First-principles data

Compound & Space group & System & Theory & Result \\
\hline
LaGe & Pnma, orthorhombic & keeping the LaSi lattice & DFT (LDA) & mean density of states in a window of roughly ±0.2 eV centred on E$_F$ 0.827 states/eV per atom \\
CaAl$_2$C$_2$ & P$\bar{3}$m1, trigonal & - & DFT-PBEsol & K$_0$ 131 GPa \\